Simulation summary

Compound, Symmetry, System, Theory, Remark, Result, lab value
8H-ZnS, P63mc, "Bi substituting for S (site 1 of 4), 1 in 32", hybrid DFT (HSE06), doubtful, computed width of the largest electronic gap close to EF 1.419 eV; total magnetization of the cell 0.000 μB; highest spin magnetic moment among all atomic sites 0.000 μB, "undoped ZnS (8H, P63mc): band gap = 3.83 eV"
sodium mercury lead antimonide NaHgPbSb, "F-43m, no. 216", -, r2SCANh, -, computed width of the largest electronic gap close to EF 0.385 eV; computed gap between the highest occupied and lowest unoccupied levels 0.385 eV, -